Calculated properties

According to DFT-r2SCAN, CaPd [Pnma] has an elastic tensor component C44 of 33.2 GPa, an elastic tensor component C55 of 20.2 GPa and an elastic tensor component C66 of 30.0 GPa. At the DFT-r2SCAN level, ThFe4As12 [Im-3] shows a V/N of 16.7 Å^3/atom. According to DFT-r2SCAN, MgAl₅ [P1] has a real dielectric function ε1(633 nm) of -54 and an imaginary dielectric function ε2(633 nm) of 17. At the DFT-r2SCAN level, AgPbInF₆ [P4₂nm] shows a V/N of 17.3 Å^3/atom. At the DFT-HSE06 level, MgVSiO₅ [Cc] shows a calculated bandgap of 2.93 eV. At the DFT-r2SCAN level, ZrVSn [I4/mmm] shows a bare Drude plasma energy of 3.04 eV, an unscreened plasma energy (minimum over polarisation directions) of 1.50 eV, an energy of the lowest plasmon mode of 16.09 eV, a solar absorptance of an opaque sample of 48 %, a T_vis of a 10 nm film of 23 % and a hyperbolic bandwidth of 0.00 eV. At the r2SCAN+rVV10 level, GaAlSb₂ [P-4m2] shows a 4s orbital population per Ga atom (occupied states) of 1.1, a centroid of the occupied Ga 4s PDOS (E_VBM = 0) of -6.86 eV, a 4p orbital population per Ga atom (occupied states) of 2.0, a 3p orbital population per Al atom (occupied states) of 1.9, a 5s orbital population per Sb atom (occupied states) of 1.4 and a centroid of the occupied Sb 5s PDOS (E_VBM = 0) of -9.57 eV. At the r2SCAN+rVV10 level, Ca₂Sb [I4/mmm] shows an average Bader charge of Ca of 1.29 e and an average Bader charge of Sb of -2.16 e.